Calculated properties

short-circuited TiN(111)/Pca2_1-Hf0.5Zr0.5O2(001)/TiN(111) heterostructure with each electrode terminated by its Ti plane, 8 cation planes thick, ordered alloy, rock-salt TiN strained to fit the film, abrupt single-domain model, polarization counted from cubic fluorite, with 1/2 H added for each outermost cation at its top interface, polarized away from the top interface by PBEsol with a finer k-mesh on r²SCAN+rVV10 geometries (remark: not checked against measurements; the film became distorted at an interface; the reference film became distorted at an interface; includes any change in the interface's reconstruction) → hydrogenation energy of the interface relative to the stoichiometric one, referenced to H2 at 0 K, uncorrected -0.68 eV per H added